Calculated properties

1. PbAl3Ca8Ba4 (Cm, monoclinic): r2SCAN meta-GGA density of states within about 0.4 eV of the Fermi level 0.802 states/eV per atom, energy of mixing from BaCa2Al and BaCa2Pb in the Cmcm structure 1.416 meV/atom
2. CsCl-type CuPd, beryllium dopant on a copper site, 1 in 16: r2SCAN meta-GGA lattice constant a 2.974 Å, mean distance from the doped site to its 8 nearest neighbours 2.494 Å, change in volume per atom -0.897 %
3. PtNi2CuAl4 (P4mm), (110) surface, 4.1 Å film: r²SCAN+rVV10 surface energy 1.68 J/m²
4. GaMg3 (Pmmn, orthorhombic), aluminum dopant on a gallium site, 1 in 8: HLE17 (remark: doubtful) density of states within about 0.4 eV of the Fermi level 0.406 states/eV per atom
5. TaZrCrC3 (Imm2, orthorhombic), boron dopant on a carbon site (site 1 of 3), 1 in 15: DFT (PBEsol) density of states within about 0.4 eV of the Fermi level 0.472 states/eV per atom, spin polarisation near the Fermi level 34.58 %, net spin moment of the cell 8.568 μB, largest spin moment on one atom 1.769 μB
6. CuTaTi(100) slab (P4/nmm, tetragonal), 4.8 Å film: HSE06 hybrid DFT theoretical band gap 0.00 eV
7. Al3In3P5Sb (P3m1, trigonal), lead dopant on an aluminum site (site 2 of 3), 1 in 12: r2SCAN meta-GGA lattice constant a 4.103 Å, lattice constant c 20.41 Å, mean distance from the doped site to its 4 nearest neighbours 2.789 Å, change in volume per atom 1.791 %
8. Sc2Te3(010) slab (P21/m, monoclinic), 8.1 Å film: DFT-LDA ionization potential 5.73 eV
9. InNa4Br5(001) slab (I4/m, tetragonal), 12.2 Å film: HSE06 hybrid DFT theoretical band gap 4.13 eV
10. Hf2Ba3O7 (I4/mmm, tetragonal): r2SCAN meta-GGA lattice constant a 4.161 Å, lattice constant c 21.78 Å
11. Ga8N7P (Cm), neutral N vacancy (site 1 of 5), 32-atom cell: HSE06 hybrid DFT theoretical widest gap near the Fermi level 0.839 eV, theoretical gap between filled and empty levels 0.000 eV
12. ZnCaO2 (Pnma, orthorhombic): DFT-LDA volume 11.3 Å³ per atom